DFT results

- wurtzite gallium mononitride, Fe(Ga)–Zn(Ga), charge 0, spin 2, about C1 symmetry, nucleus: Ga with 4 N at 1.94 to 1.99 Å, 3.19 Å from the atom with the most spin: r2SCAN on HSE06 geometries ⁶⁹Ga quadrupolar coupling constant C_Q 12.8 MHz, integrated spin magnetization in the atom's Voronoi volume 0.006 electrons